Calculated properties

With PBEsol, we obtain for the band of the bend of OH bonded to two Hf (the lower in wavenumber of 2 such; 3 modes per cell) at the reacting site before the step N-H* + HfCl4 → N-HfCl3* + HCl on aminated monoclinic-phase HfO2(001) surface with 3.8 nm⁻² bridging NH2 plus 3.8 nm⁻² bridging OH (1.1 nm² supercell) (remark: such values missed their lab check in r2SCAN+rVV10) an intensity-weighted band centre (harmonic) of 884 1/cm. Calculations on gaseous Ti(CH2SiMe3)Cl3 (name: trichloro(trimethylsilylmethyl)titanium) with G0W0@ωB97X-D3(BJ)//ωB97X-D3(BJ) (remark: not checked against measurements) yield an IE of occupied level 1, numbered from the top with degenerate levels merged of 10.3 eV, an IE of occupied level 2, numbered from the top with degenerate levels merged of 11.1 eV, an IE of occupied level 3, numbered from the top with degenerate levels merged of 11.5 eV, an IE of occupied level 4, numbered from the top with degenerate levels merged of 11.7 eV, an IE of occupied level 5, numbered from the top with degenerate levels merged of 11.9 eV and an IE of occupied level 6, numbered from the top with degenerate levels merged of 12.1 eV.